(10-11) grain boundary in Ru with a vacancy at the expanded site | PET-MAD (a learned potential) | segregation energy per defect 0.332 eV | excess volume 0.931 Å